[WC] Fe5MnPt2 (I4/mmm): magnetization M = 2.02 Bohr magnetons per atom
[PBEsol+SOC] MnHg3Se4 (P-43m), spins ferromagnetic: magnetization M = 0.62 Bohr magnetons per atom
[r²SCAN] Pd12TaTiV2 (I4/mmm): magnetization M = 0.23 Bohr magnetons per atom
[PBEsol] FeHfNi6 (P4/mmm), uniaxial strain ∥ [001]: +2%, transverse dimensions constant: magnetization M = 0.60 Bohr magnetons per atom
[HSE06] FeRh4AuGa2 (P4/mmm), -1.5% biaxial strain in the (001) plane: magnetization M = 0.59 Bohr magnetons per atom
[SCAN0] β-O (R-3m): magnetization M = 1.00 Bohr magnetons per atom
[r²SCAN] CrFePt6 (P4/mmm), -1.6% biaxial strain parallel to (110): magnetization M = 1.01 Bohr magnetons per atom
[SCAN+rVV10] NbMo2Se4Te2 (P-6m2): magnetization M = 0.10 Bohr magnetons per atom